{"compound": "low-density a-InGaZnO₄ model with ρ = 5.24 g·cm⁻³", "system": "In atom (bonded to 6 O; to 5 O without the defect; 2.72 Å from the defect) at interstitial H (charge +1; as a hydroxyl; nearest metals Zn at 2.4 Å, Zn at 2.5 Å, In at 2.7 Å, Ga at 3.5 Å and In at 3.6 Å)", "method": "r²SCAN", "remark": "not checked against measurements; a learned potential made the glass; without the cell's charged background, about 0.2 eV higher per unit of positive charge; with the core hole its sign may differ", "initial-state In 1s core-level binding energy shift relative to the In average in the defect-free film [eV]": -0.02, "In 1s binding energy shift without final-state effects, relative to the same atom in the absence of the defect [eV]": 0.15}